Computed values

- trigonal TaNbN (P$\bar{3}$m1), neutral point defect $\mathrm{Va_{N}}$ (next to 6 Ta), 24-atom supercell: PBEsol+DMFT largest lasting moment of a d shell in the paramagnet 0.065 μB, largest instantaneous moment of a d shell 1.677 μB
- tetragonal Rh$_2$CoSb (I4/mmm): PBEsol+DMFT largest lasting moment of a d shell in the paramagnet 1.700 μB, largest instantaneous moment of a d shell 1.898 μB
- BaMnCoP$_2$, (100) slab, about 8 Å thick, with titanium in place of the outermost manganese: PBEsol+DMFT largest lasting moment of a d shell in the paramagnet 1.404 μB, largest instantaneous moment of a d shell 2.329 μB, mass enhancement of the quasiparticles 1.952
- tetragonal Fe$_6$GeSi (P4/mmm): PBEsol+DMFT largest lasting moment of a d shell in the paramagnet 1.473 μB, largest instantaneous moment of a d shell 2.158 μB